Calculated properties

GGA-PBEsol run on BaAl2H2 (space group P-3m1, No. 164) (remark: doubtful) finished: Drude ħω_p (rms average over x, y and z) = 1.667 eV, Drude plasma frequency for light polarized in the basal plane = 1.759 eV, Drude plasma energy ħω_p along the c axis = 1.464 eV, product of resistivity and electron mean free path, averaged over directions = 103.0 10⁻¹⁶ Ω m², bulk resistivity × MFP, basal plane = 94.39 10⁻¹⁶ Ω m², ρλ product along [001] = 126.0 10⁻¹⁶ Ω m²
GGA-PBEsol run on SrSiSn3 (space group Fmm2) finished: Drude ħω_p (rms average over x, y and z) = 5.483 eV, product of resistivity and electron mean free path, averaged over directions = 14.83 10⁻¹⁶ Ω m²
GGA-PBEsol run on AgLaY (space group Cmcm, No. 63) (remark: doubtful) finished: Drude ħω_p (rms average over x, y and z) = 3.368 eV, product of resistivity and electron mean free path, averaged over directions = 15.40 10⁻¹⁶ Ω m²
GGA-PBEsol run on Cu5Ag (space group P-6m2, No. 187) finished: Drude ħω_p (rms average over x, y and z) = 8.456 eV, Drude plasma frequency for light polarized in the basal plane = 8.527 eV, Drude plasma energy ħω_p along the c axis = 8.312 eV, product of resistivity and electron mean free path, averaged over directions = 7.211 10⁻¹⁶ Ω m², bulk resistivity × MFP, basal plane = 6.878 10⁻¹⁶ Ω m², ρλ product along [001] = 7.984 10⁻¹⁶ Ω m²
GGA-PBEsol run on ZnAgAl2 (space group P4/mmm, No. 123) finished: Drude ħω_p (rms average over x, y and z) = 9.901 eV, Drude plasma frequency for light polarized in the basal plane = 10.27 eV, Drude plasma energy ħω_p along the c axis = 9.110 eV, product of resistivity and electron mean free path, averaged over directions = 6.745 10⁻¹⁶ Ω m², bulk resistivity × MFP, basal plane = 6.265 10⁻¹⁶ Ω m², ρλ product along [001] = 7.967 10⁻¹⁶ Ω m²
GGA-PBEsol run on lanthanum trialuminide (space group Pm-3m, No. 221) finished: Drude ħω_p (rms average over x, y and z) = 5.535 eV, product of resistivity and electron mean free path, averaged over directions = 13.43 10⁻¹⁶ Ω m², energy relative to the P63/mmc phase = 133.2 meV per atom
GGA-PBEsol run on Ta2C (space group R-3m) (remark: doubtful) finished: Drude ħω_p (rms average over x, y and z) = 4.381 eV, Drude plasma energy ħω_p along the c axis = 4.577 eV, ρλ product along [001] = 9.849 10⁻¹⁶ Ω m²
r²SCAN run on InAl2Sn (space group Fm-3m, No. 225) finished: Drude ħω_p (rms average over x, y and z) = 12.14 eV, product of resistivity and electron mean free path, averaged over directions = 5.542 10⁻¹⁶ Ω m²